First-principles data

SiGe (R3m, no. 160), (0001) biaxial strain, ε = +1% / PBEsol / frequency of the lowest Γ-point optical mode (negative values denote imaginary frequencies) 84.77 cm-1
Mo$_3$S$_4$Se$_2$, 2D slab / Stillinger-Weber (force field) / frequency of the lowest Γ-point optical mode (negative values denote imaginary frequencies) 108.7 cm-1
SiC (Amm2, no. 38), (001) biaxial strain, ε = +2% / PET-OMAD-S (machine-learned potential) / frequency of the lowest Γ-point optical mode (negative values denote imaginary frequencies) 176.0 cm-1
GaAlP$_2$ (R3m, no. 160), cell parameters taken from InAlP$_2$ / PBE / frequency of the lowest Γ-point optical mode (negative values denote imaginary frequencies) 102.5 cm-1
Ga$_2$AlBAs$_4$ (P3m1, no. 156), uniaxial strain ∥ [1$\bar{1}$00]: -4.5% / GFN1-xTB (tight binding) / frequency of the lowest Γ-point optical mode (negative values denote imaginary frequencies) 27.96 cm-1
InGaAlN$_3$ (Imm2, no. 44) / PBE / frequency of the lowest Γ-point optical mode (negative values denote imaginary frequencies) 132.0 cm-1
Li$_2$AgSbBr$_6$ (Fm$\bar{3}$m, no. 225) / SevenNet-l3i5 (machine-learned potential) / frequency of the lowest Γ-point optical mode (negative values denote imaginary frequencies) -173.1 cm-1
rock-salt AgBr, (111) biaxial strain, ε = +0.5% / r²SCAN / frequency of the lowest Γ-point optical mode (negative values denote imaginary frequencies) 80.19 cm-1
gamma-Ge$_3$N$_4$ (Fd$\bar{3}$m, no. 227), (001) biaxial strain, ε = -1.5% / PBEsol / frequency of the lowest Γ-point optical mode (negative values denote imaginary frequencies) 145.8 cm-1
SrCuN (P6$_3$/mmc, no. 194) / PBEsol / frequency of the lowest Γ-point optical mode (negative values denote imaginary frequencies) 102.5 cm-1
In$_3$GaN$_4$ (Pm, no. 6), shear strain of +1.2% between the [010] and [100] directions / r²SCAN / frequency of the lowest Γ-point optical mode (negative values denote imaginary frequencies) 86.24 cm-1
YAlGa$_2$N$_4$ (I$\bar{4}$, no. 82) / PET-OMat-S+D3(BJ) (machine-learned potential) / frequency of the lowest Γ-point optical mode (negative values denote imaginary frequencies) 177.5 cm-1
Pb$_3$Sn$_2$Se$_2$Te$_3$ (I4mm, no. 107) / PBE / frequency of the lowest Γ-point optical mode (negative values denote imaginary frequencies) -73.23 cm-1
ZrTi$_3$Si$_2$Ge$_2$ (Pmm2, no. 25) / PET-OMAD-S (machine-learned potential) / frequency of the lowest Γ-point optical mode (negative values denote imaginary frequencies) 52.26 cm-1
HgZnSSe (R3m), -3.6% uniaxial strain along [0001], other dimensions held / PBEsol / frequency of the lowest Γ-point optical mode (negative values denote imaginary frequencies) 19.72 cm-1
wurtzite BN, uniaxial ε_[1$\bar{1}$00] = +2%, ε$_⊥$ = 0 / LDA / frequency of the lowest Γ-point optical mode (negative values denote imaginary frequencies) 472.1 cm-1 / direction-averaged optical dielectric constant 4.588 [experimental value: unstrained BN (cubic, F-43m): electronic permittivity 4.5 (300 K)]